{"compound": "Cd2SSe", "space_group": "Cm", "method": "PET-OMAD-S (machine-learned potential)", "relative energy vs. the Cm ordering with 44% heteroatomic pairs [meV per atom]": 1.412}